Computed values

When sulfur replacing oxygen in monoclinic O2Zr (space group #14) (3-fold Zr-coordinated O site, mean distance 2.09 Å, total magnetic moment 0 μB for q = +2 and 1 μB for q = +1) is calculated with HISS (remark: it has rearranged away from the named sites; a lower electronic state was found; one charge is never the lowest (negative U); such values missed their lab check), the vertical emission energy if radiative (electron capture at charge +2) is 0.64 eV and the vertical photoionization energy (electron release from charge +1) is 5.56 eV.